DFT results

crystal & space group & system & method & remark & ε(-1/-2) − E_VBM in the bulk [eV] \\
\hline
SiC & P63mc, no. 186 & Fe substituting for Si at the C-core basal-plane 30° Shockley partial, 4H polytype, Burgers vector 1/3⟨1-100⟩, line along ⟨11-20⟩, glide plane (0001), core structure: glide set, with its core atoms paired along the line, one defect per 12.3 Å of line & HSE06 on r²SCAN geometries & not checked against measurements & 2.86 \\